compound	space group	case	theory	remark	result
LaPd2Ga3	P6/mmm	-	GGA-PBE	-	density of states N(E) averaged over approximately EF ± 0.2 eV 0.429 states/eV per atom
tetragonal tin magnesium oxide (SnMgO2)	P4/nmm	-	SCAN	doubtful: it includes the strain energy of another functional's geometry	E_f -2.0 eV/atom
rhombohedral AlInScYO6	R3	uniaxially strained by +3% along [1-100]	GGA-PBE	-	cell length c 14.19 angstrom; crystallographic density Dx 5.062 g cm⁻³; mean nearest-neighbour (NN) spacing 2.024 angstrom; shortest O–X distance (X in the first shell) 1.932 angstrom; longest O bond length in the first coordination shell 2.438 angstrom; mean transverse strain ε_trans -1.019 %
trigonal magnesium zinc selenide (MgZnSe2)	P3m1	uniaxially strained by -1% along [1-100]	GGA-PBE	-	static relative permittivity 9
rhombohedral Al3AsSe3	R3m	-	r²SCAN	-	average volume per atom 23 Å³ per atom
CoS2O5	C2/c	-	r²SCAN	-	maximum local spin moment 2.730 μB
TiAl2	Cmmm	+2% uniaxial strain along [010], other dimensions held	GGA-PBE	-	mean nearest-neighbour (NN) spacing 2.752 angstrom; shortest Al–X distance (X in the first shell) 2.735 angstrom; longest Al bond length in the first coordination shell 2.937 angstrom
cubic barium bismuth tantalum oxide (Ba2BiTaO6)	Fm-3m	-	DFT-LDA	-	crystallographic density Dx 8.252 g cm⁻³; mean nearest-neighbour (NN) spacing 2.202 angstrom; unit cell dimension a 8.491 angstrom; average of the 12 shortest interatomic distances from the Ba site 3.006 angstrom
tetragonal barium titanium tantalum oxide (Ba2TiTaO6)	P4/mmm	(110)-plane biaxial strain: -3%	r²SCAN	-	density of states N(E) averaged over approximately EF ± 0.2 eV 0.214 states/eV per atom
Cr2OSI2	Pmm2	-	r2SCAN+rVV10	-	crystallographic density Dx 4.842 g cm⁻³; mean nearest-neighbour (NN) spacing 2.367 angstrom; unit cell dimension a 3.557 angstrom; lattice parameter b 4.418 angstrom; cell length c 8.857 angstrom; average of the 2 shortest interatomic distances from the I site 2.693 angstrom
tetragonal niobium palladium germanide (NbPdGe)	P4/nmm	-	DFT-LDA	doubtful: it includes the strain energy of another functional's geometry	E_f -0.3 eV/atom
hexagonal ZrNb4C2N3	P-6m2	-	PET-OMat-S (machine-learned potential)	without LO-TO splitting	highest-frequency Γ mode without LO–TO splitting 618 cm-1
rhombohedral AsAlO3	R3m	P = 6 GPa	r²SCAN	-	hole effective mass mh* harmonically averaged over directions 1.380 m_0
Al2GaN3	Cm	-	GGA-PBEsol	-	average of the 4 shortest interatomic distances from the Al site 1.898 angstrom
tetragonal Sn2CO2	I-4m2	-	PBE+D3(BJ)	without LO-TO splitting	highest-frequency Γ mode without LO–TO splitting 630 cm-1
orthorhombic SnSi2CGe2	Imm2	(010)-plane biaxial strain: -1.2%	PET-OMAD-S (machine-learned potential)	-	strain energy per atom 3.270 meV atom⁻¹; average of the two in-plane principal stresses (tension taken as positive) -2.312 GPa